Simulation summary

formula; symmetry; case; functional; remark; result
amorphous InGaZnO₄; -; "O atom (bonded to 1 In, 1 Ga and 2 Zn; 3.24 Å from the defect) at interstitial H (charge -1; as H on metal; nearest metals Zn at 1.6 Å, In at 1.9 Å, Zn at 2.6 Å, Ga at 3.0 Å and In at 3.3 Å)"; LAK on r2SCAN geometries; "such values missed their lab check; a learned potential made the glass; usually not the lowest form at this charge"; ¹⁷O quadrupole coupling C_Q (eQV_zz/h) -3.47 MHz
Ru(101̄5)-mediated conversion of Ru(cyclo[C(CH₂CH₂)CHCHCHCHCH])(1,3-CHD)* to Ru(1,3-CHD)* and cyclo[C(CH₂CH₂)CHCHCHCHCH]*; -; chd: 1,3-cyclohexadiene; optB88-vdW//rev-vdW-DF2; "this method puts whole depositions too far uphill; a bond is so stretched that an adsorbate may be little more than its pieces"; reaction energy at infinite separation of the adsorbed species -1.04 eV
(101) surface of α-cristobalite SiO₂ with a single-silanol density of 4.9 nm⁻²; -; "surface Si atom (bonded to 4 O, and to N of the adsorbate; 1.2 Å below the adsorbate-free surface's top heavy atom) beside the adsorbed product of the step O-Hf(NEtMe)3* + N2H4 → O-Hf(NEtMe)2(NHNH2)* + HNEtMe (earlier: Hf(NEtMe)4 binds at O-H and loses NEtMe as HNEtMe), adsorbed at an areal density of 0.61/nm²"; HSE06 ΔSCF on r2SCAN+rVV10 geometries; "its lab check passed, but had no case like this; the product may have lower forms"; "silicon 2p3/2 ionisation energy referred to the adsorbate-free surface's vacuum level after calibration against a single measured line 108.76 eV; Si 2p3/2 chemical shift referenced to the substrate's own Si 2p3/2 line 0.07 eV"
SiH3(NMe2) adsorbed on Si(100)-(2×1), with one F on each dimer atom; -; adsorbed without dissociation, 0.85/nm²; ωB97M-V//r2SCAN+rVV10; "not checked against measurements; at best metastable, as a reacted form is lower in r2SCAN+rVV10"; adsorption energy (negative if bound) -0.53 eV
wurtzite-type AlN with scandium substituted on 41.7% of the cation sites; -; uniform switching path through layered-hexagonal, (0001) film, ε_biax = -3%, one quasirandom Al₂₈Sc₂₀N₄₈ cell; LDA; "the same calculation in r2SCAN+rVV10 missed its lab check; real films switch at far lower fields"; "Ec (intrinsic, max. path slope, forward) 27.3 MV/cm; theoretical intrinsic coercivity from the steepest slope of the polarization-reversal path, backward 27.5 MV/cm"
cluster of 6 Ru atoms on the bare monoclinic HfO₂(1̄11) surface; -; putative global minimum, unreacted with the surface; HSE06+D3(BJ)//r2SCAN+rVV10; the same calculation in r2SCAN+rVV10 missed its lab check; "binding energy per atom relative to free atoms (positive = bound) 3.63 eV; binding energy relative to separate adsorbed clusters of 4 and 2 atoms (positive if bound) 1.85 eV"
Mo; Im-3m; interstitial P, under 1 bar of P2, if no compound forms; r²SCAN; not checked against measurements; "log10 of the phosphorus solubility (atoms per host atom) at 100 °C -44.8; log10 of the phosphorus solubility (atoms per host atom) at 400 °C -26.9; log10 of the phosphorus solubility (atoms per host atom) at 800 °C -18.5"